DFT results

Zn3SiGe2C3S3 [No. 157], P31m order with 67% unlike pairs by PET-OMat-S (machine-learned potential) => cell volume per atom 15.1 Å³/atom
Pb2Zn3Se5 [No. 160], at 3 GPa by BEEF-vdW => harmonic average of the effective mass of holes over crystal directions 0.498 m_0
TiMoCo3Pt3 [P-4m2], on the lattice of TiMoCo3Al3 by GGA-PBEsol => net magnetization 0.31 μB per atom
Ni3CoSn3 [No. 8] by MACE-MPA-0 (machine-learned potential) => cell volume per atom 16.5 Å³/atom
SbGaO3 [No. 8] by MACE-MPA-0 (machine-learned potential) => shear modulus (VRH average) 30.31 GPa, Hill-averaged Young's modulus 78.83 GPa, Poisson's ratio (Voigt–Reuss–Hill average) 0.300, isotropic aggregate VP 4.319 km/s, transverse sound velocity vt of the polycrystalline aggregate 2.307 km/s, Debye temperature derived from elastic moduli 318.6 K
Cu6TaVTe8 [P-4m2], +2% biaxial strain in the (110) plane by HSE => lattice parameter along the a axis 8.517 angstrom, c 6.108 angstrom, density ρ 6.127 g/cm3, average nearest-neighbour interatomic distance 2.584 angstrom, shortest Ta–neighbor distance in the first coordination shell 2.637 angstrom, distance from Ta to its farthest first-shell neighbor 3.054 angstrom
MgCdGe2O4 [No. 25] by r2SCAN+rVV10 (remark: doubtful) => CBM effective mass 1.21 m_0
ordered Ta2.5Nb2.5Mn [No. 25], Pmm2 order with 34% unlike pairs by GGA-PBEsol => average DOS within approximately ±0.4 eV of the Fermi level 1.024 states/eV per atom, energy relative to the ordered Pmmm structure -2.688 meV atom⁻¹
HfZr2SnTe8 [No. 10] by LDA => average DOS within approximately ±0.4 eV of the Fermi level 0.367 states/eV per atom
BaLuP2O8 [P-3m1], +2% biaxial strain in the (0001) plane by HSE03+SOC => cell volume per atom 16.2 Å³/atom
RuCuAl2 [P4/mmm] by WC => average DOS within approximately ±0.2 eV of the Fermi level 0.303 states/eV per atom, mean Fermi velocity ⟨vF⟩ 6.534 10⁵ m/s, shear modulus (VRH average) 90.88 GPa, Hill-averaged Young's modulus 231.1 GPa, elastic constant C11 260.5 GPa, elastic constant C12 126.7 GPa
Ge2Sn2STe3 [No. 123] by r²SCAN => heat of formation -0.10 eV atom⁻¹
Fe2Co2Sn [No. 166] by r²SCAN (remark: without LO-TO splitting) => top zone-centre optical mode 254 cm^-1
Ti5Pt [No. 65], +2% uniaxial strain along [010] by r²SCAN => average DOS within approximately ±0.2 eV of the Fermi level 1.118 states/eV per atom, strain energy 2.513 meV atom⁻¹, uniaxial normal stress (compression negative) 3.094 GPa
BeCdPb2As4 [No. 82] by LDA => average DOS within approximately ±0.2 eV of the Fermi level 0.101 states/eV per atom
W2AlInS8 [C2/m], C2/m order with 0% unlike pairs by HSE => heat of formation -0.54 eV atom⁻¹